{"compound": "an isolated pair of neutral Be and In atoms", "system": "lowest electronic state found, head-on collision, by centre-of-mass energy", "method": "scalar-relativistic Hartree-Fock", "remark": "not checked against measurements", "distance of closest approach (at 1000 eV) [Å]": 0.3662, "distance of closest approach (at 3000 eV) [Å]": 0.2282}
{"compound": "an isolated pair of neutral In and Hg atoms", "system": "lowest electronic state found, head-on collision, by centre-of-mass energy", "method": "scalar-relativistic LDA", "remark": "not checked against measurements", "distance of closest approach (at 1000 eV) [Å]": 0.762, "distance of closest approach (at 3000 eV) [Å]": 0.561}
{"compound": "an isolated pair of neutral Nb and Cd atoms", "system": "lowest electronic state found, head-on collision, by centre-of-mass energy", "method": "scalar-relativistic Hartree-Fock", "remark": "not checked against measurements", "distance of closest approach (at 1000 eV) [Å]": 0.695, "distance of closest approach (at 3000 eV) [Å]": 0.4916}
{"compound": "Si + Rh system (two neutral atoms in free space)", "system": "lowest-energy state found, zero impact parameter, as a function of c.m. collision energy", "method": "scalar-relativistic ωB97M-V", "remark": "not checked against measurements", "distance of closest approach (at 1000 eV) [Å]": 0.528, "distance of closest approach (at 3000 eV) [Å]": 0.358}
{"compound": "P + Pb system (two neutral atoms in free space)", "system": "lowest-energy state found, zero impact parameter, as a function of c.m. collision energy", "method": "scalar-relativistic Hartree-Fock", "remark": "not checked against measurements; lacks spin-orbit coupling, which matters here", "distance of closest approach (at 1 eV) [Å]": 2.046, "distance of closest approach (at 3 eV) [Å]": 1.901, "distance of closest approach (at 10 eV) [Å]": 1.653, "distance of closest approach (at 30 eV) [Å]": 1.396, "distance of closest approach (at 100 eV) [Å]": 1.095}
{"compound": "Y + Tc system (two neutral atoms in free space)", "system": "lowest-energy state found, zero impact parameter, as a function of c.m. collision energy", "method": "scalar-relativistic CCSD(T)", "remark": "not checked against measurements; less sure, as one determinant describes the pair poorly", "distance of closest approach (at 1 eV) [Å]": 1.749, "distance of closest approach (at 3 eV) [Å]": 1.673, "distance of closest approach (at 1000 eV) [Å]": 0.661}
{"compound": "an isolated pair of neutral Ga and Tc atoms", "system": "lowest electronic state found, head-on collision, by centre-of-mass energy", "method": "scalar-relativistic ωB97M-V", "remark": "not checked against measurements", "distance of closest approach (at 1000 eV) [Å]": 0.614, "distance of closest approach (at 3000 eV) [Å]": 0.4402}
{"compound": "I + Au system (two neutral atoms in free space)", "system": "lowest-energy state found, zero impact parameter, as a function of c.m. collision energy", "method": "scalar-relativistic r2SCAN", "remark": "not checked against measurements", "distance of closest approach (at 1 eV) [Å]": 1.977, "distance of closest approach (at 3 eV) [Å]": 1.900, "distance of closest approach (at 10 eV) [Å]": 1.742, "distance of closest approach (at 30 eV) [Å]": 1.536, "distance of closest approach (at 100 eV) [Å]": 1.275, "distance of closest approach (at 300 eV) [Å]": 1.032}
{"compound": "C + V system (two neutral atoms in free space)", "system": "lowest-energy state found, zero impact parameter, as a function of c.m. collision energy", "method": "scalar-relativistic r2SCAN", "remark": "not checked against measurements", "distance of closest approach (at 1000 eV) [Å]": 0.3284, "distance of closest approach (at 3000 eV) [Å]": 0.201}
{"compound": "Na + Ga system (two neutral atoms in free space)", "system": "lowest-energy state found, zero impact parameter, as a function of c.m. collision energy", "method": "scalar-relativistic ωB97M-V", "remark": "not checked against measurements", "distance of closest approach (at 1 eV) [Å]": 2.087, "distance of closest approach (at 3 eV) [Å]": 1.804, "distance of closest approach (at 10 eV) [Å]": 1.433, "distance of closest approach (at 30 eV) [Å]": 1.138, "distance of closest approach (at 100 eV) [Å]": 0.877, "distance of closest approach (at 300 eV) [Å]": 0.657}
{"compound": "Sc + Zn system (two neutral atoms in free space)", "system": "lowest-energy state found, zero impact parameter, as a function of c.m. collision energy", "method": "scalar-relativistic ωB97M-V", "remark": "not checked against measurements", "distance of closest approach (at 1 eV) [Å]": 2.330, "distance of closest approach (at 3 eV) [Å]": 1.937, "distance of closest approach (at 10 eV) [Å]": 1.569, "distance of closest approach (at 30 eV) [Å]": 1.262, "distance of closest approach (at 100 eV) [Å]": 0.968, "distance of closest approach (at 300 eV) [Å]": 0.725}
{"compound": "Cl + Pd system (two neutral atoms in free space)", "system": "lowest-energy state found, zero impact parameter, as a function of c.m. collision energy", "method": "scalar-relativistic CCSD(T)", "remark": "not checked against measurements", "distance of closest approach (at 1000 eV) [Å]": 0.562, "distance of closest approach (at 3000 eV) [Å]": 0.3838}
{"compound": "an isolated pair of neutral Xe and Ir atoms", "system": "lowest electronic state found, head-on collision, by centre-of-mass energy", "method": "scalar-relativistic r2SCAN", "remark": "not checked against measurements; lacks spin-orbit coupling, which matters here", "distance of closest approach (at 1 eV) [Å]": 2.185, "distance of closest approach (at 3 eV) [Å]": 2.017, "distance of closest approach (at 10 eV) [Å]": 1.794, "distance of closest approach (at 30 eV) [Å]": 1.551, "distance of closest approach (at 100 eV) [Å]": 1.276}
{"compound": "Se + Br system (two neutral atoms in free space)", "system": "lowest-energy state found, zero impact parameter, as a function of c.m. collision energy", "method": "scalar-relativistic Hartree-Fock", "remark": "not checked against measurements", "distance of closest approach (at 1 eV) [Å]": 1.910, "distance of closest approach (at 3 eV) [Å]": 1.801, "distance of closest approach (at 10 eV) [Å]": 1.609, "distance of closest approach (at 30 eV) [Å]": 1.382, "distance of closest approach (at 100 eV) [Å]": 1.096, "distance of closest approach (at 300 eV) [Å]": 0.836}
{"compound": "an isolated pair of neutral Be and Nb atoms", "system": "lowest electronic state found, head-on collision, by centre-of-mass energy", "method": "scalar-relativistic MP2", "remark": "not checked against measurements", "distance of closest approach (at 1 eV) [Å]": 1.766, "distance of closest approach (at 3 eV) [Å]": 1.582, "distance of closest approach (at 10 eV) [Å]": 1.268, "distance of closest approach (at 30 eV) [Å]": 1.017, "distance of closest approach (at 100 eV) [Å]": 0.765, "distance of closest approach (at 300 eV) [Å]": 0.543}
{"compound": "Sc + Rb system (two neutral atoms in free space)", "system": "lowest-energy state found, zero impact parameter, as a function of c.m. collision energy", "method": "scalar-relativistic CCSD(T)", "remark": "not checked against measurements", "distance of closest approach (at 1 eV) [Å]": 2.601, "distance of closest approach (at 3 eV) [Å]": 2.142, "distance of closest approach (at 10 eV) [Å]": 1.755, "distance of closest approach (at 30 eV) [Å]": 1.426, "distance of closest approach (at 100 eV) [Å]": 1.086, "distance of closest approach (at 300 eV) [Å]": 0.816}